DFT results

compound, space group, case, functional, result
intermetallic Ti₄Os₅Al, P4/mmm, (001)-oriented surface, r²SCAN, surface energy 2.96 J/m²
tin vanadium oxide (SnV₂O₆), P3̄1m, -, r²SCAN, shear modulus 114 GPa; Young's modulus 291 GPa
NbO₄Si, Pmmn, -, HSE, theoretical least direct gap 2.48 eV; density 4.43 g/cm³; energy above competing phases 101 meV/atom
hafnium telluride (HfTe), P4/nmm, -, r2SCAN+rVV10, density 10.27 g/cm³; energy above competing phases 12 meV/atom; cohesive energy 5.40 eV/atom; states at Fermi level 0.56 per eV per atom
samarium cobalt germanide (SmCoGe), Pnma, -, r²SCAN, bulk modulus 67 GPa
titanium tungsten nitride (TiWN₂), P4/mmm, -, G₀W₀@r2SCAN, lifetime of electrons at 2 eV by G0W0 3.0 fs; inelastic mean free path of electrons at 2 eV by G0W0 0.9 nm; inelastic mean free path of electrons at 5 eV by G0W0 0.6 nm; lifetime of holes at 2 eV by G0W0 4.0 fs; inelastic mean free path of holes at 2 eV by G0W0 3.7 nm
B₂O₅SrZn, C2, -, r²SCAN, volume 11.8 Å³ per atom
AlNO₂Zn₂, Cmc2₁, -, HSE, lattice thermal conductivity along a at 300 K by the Boltzmann equation in HSE06 24.05 W/(m K); lattice thermal conductivity along b at 300 K by the Boltzmann equation in HSE06 26.83 W/(m K); lattice thermal conductivity along c at 300 K by the Boltzmann equation in HSE06 26.64 W/(m K); free path beyond which half of the heat is carried at 300 K by the Boltzmann equation in HSE06 236.8 nm; mean lattice thermal conductivity with one isotope of each element at 300 K by the Boltzmann equation in HSE06 27.12 W/(m K); share of the heat-carrying phonons' scattering that is by four-phonon collisions at 300 K by the Boltzmann equation in HSE06 5.9 %